* 4H-SiC, vanadium-on-Si substitution, 4H, Si(k) site, q = +1, defect concentration 1×10²⁰ cm⁻³, T = 300 K, RTA, free-carrier scattering neglected: HSE06 (partly with r2SCAN force constants) + T-matrix and Boltzmann transport (remark: the same calculation in r2SCAN missed its lab check on dopants that give free carriers; the defect's scattering is probably a little low; from a small supercell, whose images affect the defect strongly) frequency below which phonons contribute 50% of κL 3.5 THz, phonon mean free path Λ corresponding to a normalized cumulative thermal conductivity of 50% 1200 nm